crystal, symmetry, case, method, remark, result, lab value
ordered Si0.25Ge0.75(11-20) slab, P3m1, "H-passivated thin film, t = 4.0 Å", PBEsol, -, surface energy relative to the bulk and H2 molecules 0.181 J/m², -
CdTe, -, "(10-10)-oriented slab, roughly 12 Å in thickness, outermost Te sites occupied by S", PBE, -, ionization potential 5.53 eV, -
VAsBr, P3m1, "2D sheet, 1 monolayer", PBE+D2, doubtful: it includes the strain energy of another functional's geometry, energy of formation -0.28 eV per atom, -
galena (PbS), Fm-3m, "(001) surface, 8.9 Å film", LDA, -, theoretical band gap 0.83 eV, "bulk PbS (NaCl type, Fm-3m): band gap = 0.42 eV"